DFT results

Task: estimate the r²SCAN result for Ca2MoO6Zn in No. 14.
Answer: 1D u_rms(Ca) at 298 K 0.088 Å, 1D u_rms(Zn) at 298 K 0.080 Å, 1D u_rms(Mo) at 298 K 0.062 Å and 1D u_rms(O) at 298 K 0.085 Å

Q: What does r²SCAN+rVV10 give for MnRbSb in No. 129?
A: The 1D u_rms(Rb) at 298 K is 0.137 Å, the 1D u_rms(Mn) at 298 K is 0.116 Å and the 1D u_rms(Sb) at 298 K is 0.110 Å.